1. VSCl in P21/m, transition: either: HSE06 fit to orders, Monte Carlo critical temperature of a spin model fitted to magnetic configurations computed with the HSE06 hybrid functional 108 K
2. MgRu2Se5 in Cmc21: r2SCAN+rVV10 formation enthalpy -0.72 eV atom⁻¹
3. BaMgO2 in P3121: r2SCAN+rVV10 shear modulus G 43 GPa, Young's modulus of elasticity 111 GPa
4. LaBiFe2O6 in R3: r2SCAN meta-GGA bulk modulus 140 GPa
5. V11MnGa6N6 in P31m: r2SCAN meta-GGA formation enthalpy -0.83 eV atom⁻¹
6. RuInAs2 in P-3m1: r2SCAN+rVV10 magnetic moment 0.00 Bohr magnetons per atom
7. TeS7 in P21: r2SCAN+rVV10 shear modulus G 5 GPa, Young's modulus of elasticity 14 GPa
8. Ta3Mo3C in P21/m: r2SCAN meta-GGA mass per unit volume 13.12 g/cc, energy above the lowest-energy combination of other phases 75 meV atom⁻¹, cohesive energy 7.21 eV atom⁻¹, density of states at the Fermi level 0.42 per eV per atom